When MgHg3Se4 [P-43m, #215] is calculated with GGA-PBEsol, the incompressibility is 50 GPa.
When RbK2Cu3As2 [R-3m, #166] is calculated with LDA, the incompressibility is 33 GPa.
We ran r²SCAN on SrPbHf2S4O2 [Imm2] and found that its incompressibility is 81 GPa.
When Mo4GeSi7 [Pmm2] is calculated with GGA-PBEsol, the incompressibility is 214 GPa.
When CsYHgBr6 [P312] is calculated with PET-OMAD-S+D3(BJ) (machine-learned potential) (remark: doubtful: it relaxed to a cell whose proportions differ from the given one's by over 8%), the incompressibility is 15 GPa.
We ran MACE-MPA-0 (machine-learned potential) on Sc4RhIn [P4/mmm, #123] and found that its incompressibility is 67 GPa.
We ran PET-MAD-S 1.6 (machine-learned potential) on LiHg2TlS4 [I-42m, #121] and found that its incompressibility is 44 GPa.
We ran GGA-PBEsol on Sc4BiSb3Te4 [I4mm] and found that its incompressibility is 53 GPa.
When Y2In2AlN5 [R-3m, #166] is calculated with MACE-MPA-0 (machine-learned potential), the incompressibility is 164 GPa.
We ran GGA-PBEsol on YSO [Cmce, #64] and found that its incompressibility is 111 GPa.
We ran HSE06 on La3Te2S [P-3m1, #164] and found that its incompressibility is 66 GPa.
We ran PET-OMAD-S (machine-learned potential) on Na2InGaTe4 [I-4, #82] and found that its incompressibility is 21 GPa.
When KLi2VO4 [I-42m, #121] is calculated with GGA-PBEsol, the incompressibility is 56 GPa.
When LiFeZr2O6 [R3, #146] is calculated with GGA-PBEsol, the incompressibility is 134 GPa.
We ran PET-MAD-S 1.6 (machine-learned potential) on palladium diarsenide (PdAs2) [Pnnm, #58] and found that its incompressibility is 109 GPa.
When MgNb2Ni3 [P4/mmm, #123] is calculated with HSE06, the incompressibility is 155 GPa.
We ran GGA-PBEsol on MgCdPd3Si [R3m, #160] and found that its incompressibility is 141 GPa.
When MgHgSi2Sb4 [I-4, #82] is calculated with PET-MAD-S 1.6 (machine-learned potential), the incompressibility is 47 GPa.
When Ga2IBr3 [Cm, #8] is calculated with r2SCAN+D3(BJ), the incompressibility is 11 GPa.
We ran PET-MAD-S 1.6 (machine-learned potential) on half-Heusler MgPtSn and found that its incompressibility is 87 GPa.
When InGa3As2Sb2 [Amm2, #38] is calculated with PET-OMAD-S (machine-learned potential), the incompressibility is 53 GPa.
When lutetium niobate (LuNbO4) [Cmcm, #63] is calculated with GGA-PBEsol, the incompressibility is 68 GPa.
When V2TiMoSi4 [Pm] is calculated with MACE-MPA-0 (machine-learned potential), the incompressibility is 146 GPa.
When Mg2B2C [C2/m, #12] is calculated with GGA-PBEsol, the incompressibility is 73 GPa.
When CaPtGaAl2 [I4mm] is calculated with GGA-PBEsol, the incompressibility is 86 GPa.
When KCd2InSe2S2 [Fmm2, #42] is calculated with GGA-PBEsol, the incompressibility is 33 GPa.
When RbNa2Sc3Te6 [Cm, #8] is calculated with HSE12, the incompressibility is 34 GPa.
When Ti3Zn2Si [P4/mmm, #123] is calculated with GGA-PBEsol, the incompressibility is 128 GPa.
We ran PET-MAD-S 1.6 (machine-learned potential) on RbCsGaF5 [Pmmm, #47] and found that its incompressibility is 28 GPa.
We ran GGA-PBEsol on BaPdGeSi2 [I4mm, #107] and found that its incompressibility is 86 GPa.
We ran PET-OMat-S+D3(BJ) (machine-learned potential) on Mg2SnSiN4 [I-42m, #121] and found that its incompressibility is 154 GPa.
When Sr2ZrPdO6 [Fm-3m, #225] is calculated with MACE-MPA-0+D3(BJ) (machine-learned potential), the incompressibility is 146 GPa.